Calculated properties

| compound | space group | method | remark | result | experimental value |
|---|---|---|---|---|---|
| B2 AgMg | - | PBEsol | - | cell parameter a 3.280 angstrom; theoretical density 6.218 g/cm³; mean NN distance 2.841 angstrom; shortest Mg–X distance (X in the first shell) 2.841 angstrom; d_max from Mg to its first coordination shell 2.841 angstrom | a = 3.287 Å (CsCl type (B2)), density = 6.111 g/cm³ (beta', single crystal, 77 K) |
| Hf2CaSrO6 | P4/mmm | LDA+U | doubtful | hole eff. mass (directional harmonic avg.) 1.246 m₀ | - |